According to GGA-PBEsol, Li(Hg) (site 1 of 4) in orthorhombic ordered Cd₀.₂₅Hg₀.₇₅Te (Pmm2, no. 25) (1 in 12) (remark: doubtful) has a substitution energy of -0.79 eV.
According to PET-MAD-S 1.6 (machine-learned potential), orthorhombic MgCuPI (Pmm2, no. 25) has an energy of formation of -0.37 eV/atom.
According to GGA-PBEsol, the (110) facet of Heusler LiIrGa₂ (6.4 Å film) has a mean distance to the nearest neighbour of 2.570 Å, a distance between the film's outermost nuclei of 4.828 Å and a shortest distance between two atoms of 2.519 Å.
At the Stillinger-Weber (force field) level, Hg2Zn3S4Se (Imm2) shows a lowest optical phonon at the zone centre (negative if imaginary) of 36.54 cm⁻¹.